First-principles data

[DFT (r2SCAN)] diamond-cubic germanium in Fd3̄m, no. 227, point defect B_Ge: distance from the B atom to its nearest neighbour, Ge (charge -1) = 2.16 Å, displacement of the B atom from the lattice site (charge -1) = 0.04 Å
[r2SCAN+rVV10] Ge4Se3S in P-1, B on S's site, an ordered alloy: distance from the B atom to its nearest neighbour, Ge (charge -3) = 2.08 Å, displacement of the B atom from the lattice site (charge -3) = 0.21 Å